VTa3Nb2C3 (P3m1, trigonal) by PET-OMat-S (machine-learned potential) -> elastic stiffness c44 73.25 GPa, Poisson's ratio from the Hill-averaged bulk and shear moduli 0.310, longitudinal wave velocity of the polycrystalline aggregate 5.649 km s⁻¹, v_t (polycrystal) 2.965 km s⁻¹, Debye temperature derived from elastic moduli 413.7 K
MoFeCoSi (F-43m) by HSE06 -> elastic stiffness c44 123.3 GPa, largest local spin magnetic moment μ_spin 1.883 Bohr magnetons, Poisson's ratio from the Hill-averaged bulk and shear moduli 0.350, longitudinal wave velocity of the polycrystalline aggregate 6.184 km s⁻¹, v_t (polycrystal) 2.969 km s⁻¹, Debye temperature derived from elastic moduli 433.3 K
ScMo5 (P4/mmm, tetragonal) by PET-MAD-S 1.6 (machine-learned potential) -> elastic stiffness c44 82.64 GPa, Poisson's ratio from the Hill-averaged bulk and shear moduli 0.274, longitudinal wave velocity of the polycrystalline aggregate 5.766 km s⁻¹, v_t (polycrystal) 3.217 km s⁻¹, Debye temperature derived from elastic moduli 418.1 K
ZrAlGe (P-62m, hexagonal) by PET-OMat-S (machine-learned potential) (remark: doubtful: the cell is unstable against strain in DFT) -> elastic stiffness c44 36.82 GPa, Poisson's ratio from the Hill-averaged bulk and shear moduli 0.378, longitudinal wave velocity of the polycrystalline aggregate 4.950 km s⁻¹, v_t (polycrystal) 2.194 km s⁻¹, Debye temperature derived from elastic moduli 281.6 K
Mg4Bi2O (I4/mmm) by MACE-MPA-0 (machine-learned potential) -> elastic stiffness c44 22.03 GPa, Poisson's ratio from the Hill-averaged bulk and shear moduli 0.234, longitudinal wave velocity of the polycrystalline aggregate 3.546 km s⁻¹, v_t (polycrystal) 2.091 km s⁻¹, Debye temperature derived from elastic moduli 252.9 K
ZrZnCuIn (F-43m, cubic) by HSE06 -> elastic stiffness c44 51.66 GPa, Poisson's ratio from the Hill-averaged bulk and shear moduli 0.336, longitudinal wave velocity of the polycrystalline aggregate 4.459 km s⁻¹, v_t (polycrystal) 2.216 km s⁻¹, Debye temperature derived from elastic moduli 286.4 K
CsHgBiF6 (P312, trigonal) by PET-MAD-S 1.6 (machine-learned potential) -> elastic stiffness c44 8.75 GPa, Poisson's ratio from the Hill-averaged bulk and shear moduli 0.395, longitudinal wave velocity of the polycrystalline aggregate 2.350 km s⁻¹, v_t (polycrystal) 0.978 km s⁻¹, Debye temperature derived from elastic moduli 115.2 K
SrWF6 (P312, trigonal) by PBEsol -> elastic stiffness c44 25.59 GPa, Poisson's ratio from the Hill-averaged bulk and shear moduli 0.342, longitudinal wave velocity of the polycrystalline aggregate 2.947 km s⁻¹, v_t (polycrystal) 1.446 km s⁻¹, Debye temperature derived from elastic moduli 187.8 K
In2Al3P4As (R3m) by PET-OMat-S (machine-learned potential) -> elastic stiffness c44 32.65 GPa, Poisson's ratio from the Hill-averaged bulk and shear moduli 0.269, calculated Vickers hardness (empirical relation) 5.612 GPa, longitudinal wave velocity of the polycrystalline aggregate 5.714 km s⁻¹, v_t (polycrystal) 3.213 km s⁻¹, Debye temperature derived from elastic moduli 371.6 K
Sc3In2AlN6 (P-3m1, trigonal) by PET-OMAD-S (machine-learned potential) -> elastic stiffness c44 87.12 GPa, Poisson's ratio from the Hill-averaged bulk and shear moduli 0.272, longitudinal wave velocity of the polycrystalline aggregate 7.559 km s⁻¹, v_t (polycrystal) 4.231 km s⁻¹, Debye temperature derived from elastic moduli 627.6 K
CuAl2AsTe2 (I-4m2, tetragonal) by PET-OMat-S (machine-learned potential) -> elastic stiffness c44 36.56 GPa, Poisson's ratio from the Hill-averaged bulk and shear moduli 0.287, longitudinal wave velocity of the polycrystalline aggregate 4.467 km s⁻¹, v_t (polycrystal) 2.443 km s⁻¹, Debye temperature derived from elastic moduli 272.4 K
ordered Ge0.8Sn0.2Se0.6Te0.4 (R3m, rhombohedral) by PET-OMAD-S (machine-learned potential) -> elastic stiffness c44 31.58 GPa, Poisson's ratio from the Hill-averaged bulk and shear moduli 0.267, longitudinal wave velocity of the polycrystalline aggregate 3.445 km s⁻¹, v_t (polycrystal) 1.942 km s⁻¹, Debye temperature derived from elastic moduli 221.9 K
KZnSb (P4/nmm, tetragonal) by PET-OMAD-S (machine-learned potential) -> elastic stiffness c44 12.31 GPa, Poisson's ratio from the Hill-averaged bulk and shear moduli 0.254, longitudinal wave velocity of the polycrystalline aggregate 3.091 km s⁻¹, v_t (polycrystal) 1.776 km s⁻¹, Debye temperature derived from elastic moduli 193.6 K
InGa2B2Sb5 (R3m, rhombohedral) by PET-OMAD-S (machine-learned potential) -> elastic stiffness c44 26.85 GPa, Poisson's ratio from the Hill-averaged bulk and shear moduli 0.289, calculated Vickers hardness (empirical relation) 4.324 GPa, longitudinal wave velocity of the polycrystalline aggregate 4.049 km s⁻¹, v_t (polycrystal) 2.204 km s⁻¹, Debye temperature derived from elastic moduli 250.6 K
ordered CdS0.25Se0.5Te0.25 (P4/mmm, tetragonal) by SevenNet-l3i5 (machine-learned potential) -> elastic stiffness c44 23.48 GPa, Poisson's ratio from the Hill-averaged bulk and shear moduli 0.316, longitudinal wave velocity of the polycrystalline aggregate 3.774 km s⁻¹, v_t (polycrystal) 1.959 km s⁻¹, Debye temperature derived from elastic moduli 224.9 K
Cd4BeSeTe4 (I-4m2, tetragonal) by PET-OMAD-S (machine-learned potential) -> elastic stiffness c44 21.79 GPa, Poisson's ratio from the Hill-averaged bulk and shear moduli 0.337, longitudinal wave velocity of the polycrystalline aggregate 3.433 km s⁻¹, v_t (polycrystal) 1.701 km s⁻¹, Debye temperature derived from elastic moduli 182.2 K